Formula, Symmetry, Method, Formation energy per atom [eV/atom]
Ag3ReO4Te, P212121, DFT (r2SCAN), -0.93